r2SCAN run on orthorhombic CuFe₂S₃ finished: electron effective mass along the a axis = 1.7 m₀, electron effective mass along c = 2.4 m₀, electron effective mass along b = 3.5 m₀
r2SCAN+rVV10 run on Na₃GeTe₃ (space group #14) finished: electron effective mass along b = 0.43 m₀, conduction-band effective mass along the bc-plane normal = 0.47 m₀, electron effective mass along c = 1.5 m₀
r2SCAN run on Na₂NdSmS₄ (space group #10) finished: electron mass 7° off the c-axis = 0.51 m₀, electron effective mass along b = 0.54 m₀, effective electron mass at 7° to the a* axis = 0.73 m₀
r2SCAN+rVV10 run on C6H18I6N2Pb (space group P21/c) finished: electron effective mass along c = 0.38 m₀, electron effective mass along b = 0.39 m₀
r2SCAN run on CsK₃Cd₂Pb₂ (space group #6) finished: electron effective mass along b = 0.27 m₀, electron effective mass me* at 16° to [101̄] = 0.49 m₀, electron effective mass me* at 19° to [101] = 1.6 m₀
r2SCAN+rVV10 run on C₃H₆KNO₅ (space group #14) finished: electron effective mass along b = 3.3 m₀, electron effective mass me* at 11° to [101̄] = 3.6 m₀, electron effective mass me* at 17° to [101] = 5.7 m₀
r2SCAN+rVV10 run on C₅H₇Cl₃N₂O (space group #14) finished: electron effective mass me* at 17° to [101̄] = 2.5 m₀, effective electron mass at 22° to the a* axis = 4.8 m₀, electron effective mass along b = 15 m₀
r2SCAN run on EuLuSi₄N₇ (space group #186) finished: me* (∥ ab) = 0.59 m₀, electron effective mass along c = 0.34 m₀
r2SCAN run on Ag₂MgCr₂O₈ (space group #38) finished: electron effective mass along the a axis = 1.9 m₀, electron effective mass along b = 2.2 m₀, electron effective mass along c = 17 m₀
r2SCAN+rVV10 run on C4H8N2O4 (space group Pbca) finished: electron effective mass along b = 1.8 m₀, electron effective mass along the a axis = 3.3 m₀, electron effective mass along c = 10 m₀
r2SCAN+rVV10 run on Cs₂PtBr₂Cl₄ (space group #139) finished: me* (∥ ab) = 0.91 m₀, electron effective mass along c = 0.47 m₀
r2SCAN+U run on Fe₃Cr₂P₆TeO₂₄ (space group #146) finished: me* (∥ ab) = 28 m₀, electron effective mass along c = 13 m₀